DFT results

crystal & system & method & remark & Wiberg bond index (WBI) for the Ga-As bond to the departing group & IAO charge on the central Ga atom [e] & IAO partial charge of the leaving arsenic atom [e] \\
\hline
the third transition state in the aqueous cleavage of the Ga-As bond of Ga(OH)2(H2O)-AsH2 (a cluster model of GaAs) by HF & no further explicit waters, etchant at 1 mol/L, a path on which the metal first binds the new group; at this point: Ga-As breaks & ωB97M-V/SMD//B3LYP-D4 & the vibrations don't confirm a saddle & 0.13 & 1.39 & 0.15 \\